First-principles data

hexagonal MoAl5 (space group P6_322), electrons in the conduction band; HSE06 with spin–orbit coupling; thermoelectric power (TEP) at 900 K with doping of 1e+18 per cubic centimetre 5 uV/K; thermoelectric power (TEP) at 900 K with doping of 1e+19 per cubic centimetre 5 uV/K; thermoelectric power (TEP) at 900 K with doping of 1e+20 per cubic centimetre 5 uV/K; thermoelectric power (TEP) at 900 K with doping of 1e+21 per cubic centimetre 5 uV/K
hexagonal Ti2Sn (space group P6_3/mmc), hole-type charge carriers; r²SCAN with spin–orbit coupling (remark: The undoped crystal's own electrons and holes change the coefficient by 10 μV/K or more up to 10²¹ per cm³ at 300 K, up to 10²¹ at 600 K and up to 10²¹ at 900 K, and the second set's often at heavier doping and lower temperature too. Those values hang on the overlap, and on giving electrons and holes the same relaxation time. HSE06 gives these bands no gap); thermoelectric power (TEP) at 900 K with doping of 1e+18 per cubic centimetre 8 uV/K; thermoelectric power (TEP) at 900 K with doping of 1e+19 per cubic centimetre 8 uV/K; thermoelectric power (TEP) at 900 K with doping of 1e+20 per cubic centimetre 11 uV/K; thermoelectric power (TEP) at 900 K with doping of 1e+21 per cubic centimetre 34 uV/K
PbSnTe2 (space group P4/mmm), electrons; r²SCAN with spin–orbit coupling (remark: The undoped crystal's own electrons and holes change the coefficient by 10 μV/K or more up to 10¹⁹ per cm³ at 300 K, up to 10¹⁹ at 600 K and up to 10²⁰ at 900 K, and the second set's often at heavier doping and lower temperature too. Those values, of which some even have their sign reversed, hang on the gap, and on giving electrons and holes the same relaxation time. r2SCAN usually makes a gap too narrow. HSE06 gives these bands a gap of 0.04 eV); thermoelectric power (TEP) at 900 K with doping of 1e+19 per cubic centimetre 6 uV/K; thermoelectric power (TEP) at 900 K with doping of 1e+20 per cubic centimetre -115 uV/K; thermoelectric power (TEP) at 900 K with doping of 1e+21 per cubic centimetre -109 uV/K
rhombohedral CaGeF6 (space group R-3), electrons in the conduction band; HSE06 with spin–orbit coupling; thermoelectric power (TEP) at 900 K with doping of 1e+18 per cubic centimetre -582 uV/K; thermoelectric power (TEP) at 900 K with doping of 1e+19 per cubic centimetre -384 uV/K; thermoelectric power (TEP) at 900 K with doping of 1e+20 per cubic centimetre -196 uV/K; thermoelectric power (TEP) at 900 K with doping of 1e+21 per cubic centimetre -60 uV/K
rhombohedral Sc2(SO4)3 (space group R-3c), hole-type charge carriers; HSE06 with spin–orbit coupling; thermoelectric power (TEP) at 900 K with doping of 1e+18 per cubic centimetre 806 uV/K; thermoelectric power (TEP) at 900 K with doping of 1e+19 per cubic centimetre 607 uV/K; thermoelectric power (TEP) at 900 K with doping of 1e+20 per cubic centimetre 410 uV/K; thermoelectric power (TEP) at 900 K with doping of 1e+21 per cubic centimetre 219 uV/K
CsReF8 (space group P4/nmm), electrons; r²SCAN with spin–orbit coupling (remark: The electrons are so heavy that they may hop rather than move in bands, which the calculation assumes); thermoelectric power (TEP) at 900 K with doping of 1e+18 per cubic centimetre -812 uV/K; thermoelectric power (TEP) at 900 K with doping of 1e+19 per cubic centimetre -613 uV/K; thermoelectric power (TEP) at 900 K with doping of 1e+20 per cubic centimetre -414 uV/K; thermoelectric power (TEP) at 900 K with doping of 1e+21 per cubic centimetre -209 uV/K
monoclinic TbO(OH) (space group P2_1/m), electrons in the conduction band; HSE06 hybrid DFT; thermoelectric power (TEP) at 900 K with doping of 1e+18 per cubic centimetre -540 uV/K; thermoelectric power (TEP) at 900 K with doping of 1e+19 per cubic centimetre -343 uV/K; thermoelectric power (TEP) at 900 K with doping of 1e+20 per cubic centimetre -163 uV/K; thermoelectric power (TEP) at 900 K with doping of 1e+21 per cubic centimetre -87 uV/K
cubic Rb2NaRhF6 (space group Fm-3m), hole-type charge carriers; HSE06 with spin–orbit coupling (remark: The holes are so heavy that they may hop rather than move in bands, which the calculation assumes); thermoelectric power (TEP) at 900 K with doping of 1e+18 per cubic centimetre 854 uV/K; thermoelectric power (TEP) at 900 K with doping of 1e+19 per cubic centimetre 656 uV/K; thermoelectric power (TEP) at 900 K with doping of 1e+20 per cubic centimetre 457 uV/K; thermoelectric power (TEP) at 900 K with doping of 1e+21 per cubic centimetre 257 uV/K
double perovskite La2MgSnO6, electrons in the conduction band; HSE06 with spin–orbit coupling; thermoelectric power (TEP) at 900 K with doping of 1e+18 per cubic centimetre -556 uV/K; thermoelectric power (TEP) at 900 K with doping of 1e+19 per cubic centimetre -359 uV/K; thermoelectric power (TEP) at 900 K with doping of 1e+20 per cubic centimetre -172 uV/K
monoclinic Na5NpO6 (space group C2/m), hole-type charge carriers; r²SCAN with spin–orbit coupling (remark: The undoped crystal's own electrons and holes change the coefficient by 10 μV/K or more up to 10¹⁹ per cm³ at 900 K, and the second set's often at heavier doping and lower temperature too. Those values hang on the gap, and on giving electrons and holes the same relaxation time. r2SCAN usually makes a gap too narrow. HSE06 gives these bands a gap of 2.94 eV; The holes are so heavy that they may hop rather than move in bands, which the calculation assumes); thermoelectric power (TEP) at 900 K with doping of 1e+18 per cubic centimetre 737 uV/K; thermoelectric power (TEP) at 900 K with doping of 1e+19 per cubic centimetre 660 uV/K; thermoelectric power (TEP) at 900 K with doping of 1e+20 per cubic centimetre 473 uV/K; thermoelectric power (TEP) at 900 K with doping of 1e+21 per cubic centimetre 273 uV/K
orthorhombic Sr2PbO4 (space group Pbam), hole-type charge carriers; r²SCAN with spin–orbit coupling; thermoelectric power (TEP) at 900 K with doping of 1e+18 per cubic centimetre 849 uV/K; thermoelectric power (TEP) at 900 K with doping of 1e+19 per cubic centimetre 651 uV/K; thermoelectric power (TEP) at 900 K with doping of 1e+20 per cubic centimetre 453 uV/K; thermoelectric power (TEP) at 900 K with doping of 1e+21 per cubic centimetre 258 uV/K
orthorhombic SrNb2O4 (space group Pbcm), hole-type charge carriers; HSE06 with spin–orbit coupling; thermoelectric power (TEP) at 900 K with doping of 1e+18 per cubic centimetre 586 uV/K; thermoelectric power (TEP) at 900 K with doping of 1e+19 per cubic centimetre 389 uV/K; thermoelectric power (TEP) at 900 K with doping of 1e+20 per cubic centimetre 202 uV/K; thermoelectric power (TEP) at 900 K with doping of 1e+21 per cubic centimetre 79 uV/K
orthorhombic BiMg2O2(AsO4) (space group Cmcm), electrons in the conduction band; r²SCAN with spin–orbit coupling; thermoelectric power (TEP) at 900 K with doping of 1e+18 per cubic centimetre -694 uV/K; thermoelectric power (TEP) at 900 K with doping of 1e+19 per cubic centimetre -496 uV/K; thermoelectric power (TEP) at 900 K with doping of 1e+20 per cubic centimetre -298 uV/K; thermoelectric power (TEP) at 900 K with doping of 1e+21 per cubic centimetre -100 uV/K
monoclinic BaTe3O8 (space group C2/c), electrons in the conduction band; HSE06 with spin–orbit coupling; thermoelectric power (TEP) at 900 K with doping of 1e+18 per cubic centimetre -705 uV/K; thermoelectric power (TEP) at 900 K with doping of 1e+19 per cubic centimetre -507 uV/K; thermoelectric power (TEP) at 900 K with doping of 1e+20 per cubic centimetre -311 uV/K; thermoelectric power (TEP) at 900 K with doping of 1e+21 per cubic centimetre -126 uV/K
Sr6GaN5 (space group P63/mcm), holes; r²SCAN with spin–orbit coupling (remark: The undoped crystal's own electrons and holes change the coefficient by 10 μV/K or more up to 10¹⁹ per cm³ at 600 K and up to 10²⁰ at 900 K, and the second set's often at heavier doping and lower temperature too. Those values, of which some even have their sign reversed, hang on the gap, and on giving electrons and holes the same relaxation time. r2SCAN usually makes a gap too narrow. HSE06 gives these bands a gap of 1.17 eV); thermoelectric power (TEP) at 900 K with doping of 1e+18 per cubic centimetre -306 uV/K; thermoelectric power (TEP) at 900 K with doping of 1e+19 per cubic centimetre -227 uV/K; thermoelectric power (TEP) at 900 K with doping of 1e+20 per cubic centimetre 316 uV/K; thermoelectric power (TEP) at 900 K with doping of 1e+21 per cubic centimetre 188 uV/K
orthorhombic Nb5Ga13 (space group Cmmm), electrons in the conduction band; HSE06 with spin–orbit coupling; thermoelectric power (TEP) at 900 K with doping of 1e+18 per cubic centimetre 27 uV/K; thermoelectric power (TEP) at 900 K with doping of 1e+19 per cubic centimetre 27 uV/K; thermoelectric power (TEP) at 900 K with doping of 1e+20 per cubic centimetre 27 uV/K; thermoelectric power (TEP) at 900 K with doping of 1e+21 per cubic centimetre 28 uV/K